Task: estimate the one-shot HSE06 on r²SCAN+rVV10 orbitals and geometries result for a free-standing (001) slab of monoclinic (P21/c) Hf0.5Zr0.5O2 with 6 cation layers (Hf and Zr in alternate planes, 2×1 cell, bare, doped with 2 Lu for Hf and 1 O vacancy per 53 Å² cell, dopants in the middle layers) (remark: not checked against measurements).
Answer: solution energy (taking up bixbyite Lu2O3 and giving off monoclinic HfO2) 0.623 eV per Lu